GGA-PBEsol run on InGaN2 in R3m, rhombohedral, +2.25% biaxial strain in the (0001) plane finished: energy relative to the unstrained structure = 12.29 meV atom⁻¹, avg. in-plane stress (+ = tension) = 6.495 GPa
PBE+D3(BJ) run on Al2SeS in P-6m2, +0.75% biaxial strain in the (0001) plane finished: energy relative to the unstrained structure = 0.943 meV atom⁻¹, avg. in-plane stress (+ = tension) = 0.912 GPa